First-principles data

Task: estimate the PBEsol on rescaled r2SCAN geometries result for a free-standing [001] nanowire (d = 0.42 nm) of orthorhombic ZrSi2 (Cmcm, no. 63) (wire stoichiometry ZrSi2, 3 atoms in the 1D unit cell) (remark: another spin state competes).
Answer: g(E_F), electronic density of states per atom at the Fermi level 0.982 states/(eV atom)